{"compound": "amorphous In-Ga oxide (In:Ga = 1:5)", "system": "O atom (bonded to 3 Ga; 2.96 Å from the defect) at interstitial H (charge -1; as a hydroxyl; nearest metals Ga at 2.5 Å, Ga at 2.5 Å, Ga at 2.7 Å, Ga at 3.0 Å and Ga at 3.1 Å)", "method": "HSE06 on r²SCAN geometries", "remark": "such values missed their lab check; a learned potential made the glass; metals trap two of the electrons, and in HSE06 such forms are almost never as stable as charge +1; includes a lasting rearrangement of the glass; the sign means little, as η is near 1", "quadrupole coupling C_Q of ¹⁷O [MHz]": -4.25}
{"compound": "gas-phase dissociation Ge(O)Me → GeMe + O", "method": "PBE0-D3(BJ)//ωB97X-D3(BJ)", "remark": "not checked against measurements", "bond dissociation energy at 0 K [eV]": 4.56}
{"compound": "amorphous 5:1:6 indium-gallium-zinc oxide", "system": "O atom (bonded to 4 In; to 3 In and 1 Ga without the defect; 3.74 Å from the defect) at an O vacancy holding one H (charge -1; as H on metal; the missing O was bonded to 1 In, 1 Ga and 2 Zn; nearest metals Zn at 2.0 Å, In at 2.1 Å, Zn at 2.3 Å, Ga at 2.4 Å and Zn at 2.9 Å)", "method": "DFT (r2SCAN)", "remark": "such values missed their lab check; a learned potential made the glass; it may ionize in a larger cell; metals trap two of the electrons, and in HSE06 such forms are almost never as stable as charge +1", "quadrupole coupling C_Q of ¹⁷O [MHz]": -2.09, "field-gradient asymmetry η": 0.78}
{"compound": "unsupported (100) nanosheet comprising 8 cationic layers of orthorhombic Pca21-ZrO₂", "system": "polar axis [001], no adsorbates", "method": "LDA on r²SCAN+rVV10 geometries", "remark": "not checked against measurements", "surface energy (mean of both faces) [J/m²]": 1.7, "energy relative to the bulk monoclinic (P21/c) phase [meV per cation]": 390.5, "energy of the crystal that it was cut from relative to the bulk monoclinic (P21/c) phase [meV per cation]": 40.1, "magnitude of the difference between its faces' vacuum levels [eV]": 0.00}
{"compound": "strontium-doped ZrO₂ in the polar Pca2_1 phase, Sr on 9.38% of cation sites with compensating V_O on 4.69% of O sites", "system": "stress-free, one Zr₂₉Sr₃O₆₁ SQS, monodomain, 1 = long axis, 3 = polarization direction with fluorite as the nonpolar reference", "method": "DFT (PBEsol)", "remark": "not checked against measurements", "elastic constant C44 [GPa]": 62, "elastic constant C55 [GPa]": 52, "elastic constant C66 [GPa]": 73}
{"compound": "copper", "space_group": "Fm3̄m", "system": "uniaxial strain ⊥ (110), zero transverse strain", "method": "DFT (r2SCAN)", "stiffness of the softest long-wavelength acoustic wave (at 12% tensile strain) [GPa]": 1.7}
{"compound": "pristine Mo(110)", "system": "C atom (in C10H14CuO4; bonded to 3 H and C, and to Mo of the surface) of the adsorbed product of the step Cu(acac)2 → Cu(acac)* + acac*, coverage 0.89 × 10¹⁴ cm⁻²", "method": "r²SCAN ΔSCF on r²SCAN+rVV10 geometries", "remark": "not checked against measurements; the product may have lower forms", "core-level C 1s binding-energy shift (relative to C bonded to 4 H in gaseous CH4, after adding the adsorbate-free surface's work function) [eV]": -1.16, "initial-state part of the C 1s shift (relative to C bonded to 4 H in gaseous CH4, after adding the adsorbate-free surface's work function) [eV]": 2.45, "final-state (screening) part of the C 1s shift (relative to C bonded to 4 H in gaseous CH4, after adding the adsorbate-free surface's work function) [eV]": -3.61}
{"compound": "gas-phase reaction SnH3(SMe) → SnH2 + MeSH", "method": "ωB97M-V//PBE0-D3(BJ)", "remark": "not checked against measurements", "activation enthalpy at 298 K (one step) [kJ/mol]": 183.7, "Gibbs energy of activation at 298 K and 1 bar (one step) [kJ/mol]": 184, "Gibbs energy of activation at 500 K and 1 bar (one step) [kJ/mol]": 183, "Gibbs energy of activation at 700 K and 1 bar (one step) [kJ/mol]": 183}